When self-diffusion within the plane of the (112̄1)[11̄00] symmetric tilt grain boundary of Ti (hcp) is calculated with DFT-r2SCAN (remark: this method missed its lab check), the energy required to form a Ti vacancy is 1.74 eV.